Task: estimate the r2SCAN+U result for NiMgLa2O6 [C2/m].
Answer: total magnetic moment per atom 0.0 μ_B/atom

Task: estimate the r2SCAN+rVV10 result for a neutral selenium vacancy in Al2Zn3Se6 [R3].
Answer: change in total cell magnetization due to one vacancy 0.00 μB

Task: estimate the r2SCAN+rVV10 result for the (211) surface of PaHfTc2 [Fm-3m].
Answer: surface formation energy 2.2 J m-2

Task: estimate the LDA result for PdLaSb2 [P4/nmm] (compare: mixture).
Answer: volume in the local-density approximation 24.28 Å^3/atom and energy of formation ΔE_f (DFT-LDA) -0.915 eV atom⁻¹